{"formula": "barium palladium gallium boride (Ba₂Pd₆GaB)", "sg": "R3̄m, no. 166", "xc": "r²SCAN", "C11 [GPa]": 129, "C12 [GPa]": 70.9, "C13 [GPa]": 77.6, "C33 [GPa]": 133, "C44 [GPa]": 27.0, "C14 [GPa]": -9.6}
{"formula": "C₇H₁₃EuN₂O₁₂", "sg": "P1̄, no. 2", "xc": "r2SCAN+rVV10", "C45 [GPa]": -1.4, "C46 [GPa]": -1.2, "C56 [GPa]": 0.2}